| formula | symmetry | case | theory | result |
|---|---|---|---|---|
| TaMo3N4 | P2/m | - | DFT-r2SCAN | shortest distance from Ta to its first shell of neighbours 2.186 Å; longest distance from Ta to its first shell of neighbours 2.194 Å |
| InGa2BP4 | P3m1, trigonal | P3m1 chemical order, 20% hetero-pairs | GFN1-xTB (tight binding) | volume 21 Å³/atom |
| HfWTe8 | P422, tetragonal | - | RPBE | density of states within about 0.2 eV of the Fermi level 0.338 states/eV per atom |
| WPtSe4 | P2/m | - | rVV10 | density of states within about 0.2 eV of the Fermi level 0.561 states/eV per atom |